* Zr2TiGa2 (Immm): r2SCAN ρλ along the worst axis 55.4 ×10⁻¹⁶ Ω m²
* Ac2SnS5 (Pbam): r2SCAN first-neighbor distance r(Sn–S) 2.56 Å, first-neighbor distance r(Ac–S) 2.93 Å
* Cu<sub>3</sub>Ir<sub>4</sub>O<sub>12</sub> (Im-3, no. 204): r2SCAN copper site moment 0.28 μ_B, iridium site moment 0.43 μ_B, oxygen site moment 0.16 μ_B
* Mg<sub>4</sub>TiZn<sub>5</sub> (P4/mmm, no. 123): r2SCAN ρλ along the worst axis 15.0 ×10⁻¹⁶ Ω m²
* PmO(OH) (P21/m): r²SCAN shifted to the HSE06 gap refractive index at 589 nm normal to the ab plane 1.85, index of refraction along b at a wavelength of 589 nm 1.90, refractive index at 589 nm for light polarized along a 1.91
* C<sub>4</sub>H<sub>6</sub>N<sub>11</sub>NaO<sub>2</sub> (C2/c, no. 15): r²SCAN+rVV10 electron DOS mass m<sub>de</sub> 6.1 m0, effective density of states in the conduction band at room temperature 3.8e+20 cm^-3, splitting between the lowest and second-lowest conduction bands 0.00 eV, hole mass 3.2 m0, hole density-of-states effective mass 3.1 m0, effective density of states at the valence band edge at room temperature 1.4e+20 cm^-3
* La<sub>3</sub>Rh<sub>2</sub>Zn<sub>4</sub> (C2/m, no. 12): r2SCAN unscreened Drude ħω_p 3.67 eV, lowest unscreened intraband plasma energy over electric-field directions 3.08 eV, energy of the lowest plasmon mode 11.77 eV, plasmonic FOM (−Re ε/Im ε) at 633 nm 0.28, solar absorptance of an opaque sample 37 %, visible light transmission (VLT) through a 10 nm film 28 %
* Ba<sub>3</sub>Mg<sub>7</sub>Au<sub>4</sub> (C2/m, no. 12): r2SCAN Ba 5p electron count per atom (filled states) 6.0, barium 5p band centre (filled states only, Fermi level at zero) -13.92 eV, Au 5d electron count per atom (filled states) 9.8, gold 5d band centre (filled states only, Fermi level at zero) -4.85 eV
* LaCu<sub>3</sub>Al<sub>2</sub> (Cmmm, no. 65): r2SCAN elastic constant C<sub>11</sub> 175 GPa, elastic constant C<sub>12</sub> 72.7 GPa, elastic constant C<sub>13</sub> 53.4 GPa, elastic constant C<sub>22</sub> 149 GPa, elastic constant C<sub>23</sub> 74.4 GPa, elastic constant C<sub>33</sub> 194 GPa
* Ba<sub>3</sub>ZnPtO<sub>6</sub> (R-3c, no. 167): r2SCAN electron DOS mass m<sub>de</sub> 14 m0, effective density of states in the conduction band at room temperature 1.4e+21 cm^-3, splitting between the lowest and second-lowest conduction bands 0.00 eV, hole mass 2.7 m0, hole density-of-states effective mass 6.8 m0, effective density of states at the valence band edge at room temperature 4.4e+20 cm^-3
* Sc6AgGa3 (P21/m): r2SCAN average QTAIM charge of Sc 1.29 e, average QTAIM charge of Ag -2.11 e, average QTAIM charge of Ga -1.88 e
* Eu<sub>3</sub>Ir<sub>4</sub>Ge<sub>4</sub> (I-43m, no. 217): r2SCAN d ln M/d ln V 0.04, bulk modulus 131 GPa